Simulation summary

formula & symmetry & system & theory & energy of the cheapest swap of two unlike atoms [eV] \\
\hline
VAg2CsSe3S & C2 & elements: metals & DFT-r2SCAN & 1.31 \\
OsSi2P4 & Pc & elements: metals & DFT-r2SCAN & 4.00 \\
SnCoDy & Pnma & - & DFT-r2SCAN & 1.52 \\
AgCrSe2 & R3m & elements: metals & DFT-r2SCAN & 2.04 \\
SnFeZr & F-43m & elements: metals & DFT-r2SCAN & 2.36 \\
Ir7Mn3Si6 & R-3m & elements: metals & DFT-r2SCAN & 0.14 \\
Au2Mn2OS3 & P3m1 & elements: metals & DFT-r2SCAN & 1.87 \\
Ca3Ga2 & P42/mnm & elements: metals & DFT-r2SCAN & 1.07 \\
La4Bi2MgO4 & Cmce & elements: metals & DFT-r2SCAN & 2.28 \\
Fe4NdB & P6/mmm & - & DFT-r2SCAN & 1.95 \\
ScCsTeSe & P-3m1 & elements: metals & r2SCAN+rVV10 & 3.71 \\
CdLa3LiO6 & R-3c & elements: metals & r2SCAN0 & 1.01 \\
Ti2InN & P63/mmc & - & DFT-r2SCAN & 3.62 \\
C49 TiSi2 & - & - & DFT-r2SCAN & 3.93 \\
AlZrSi & Cmcm & elements: metals & DFT-r2SCAN & -0.03 \\
B20 NiSi & P2_13 & elements: metals & DFT-r2SCAN & 1.55 \\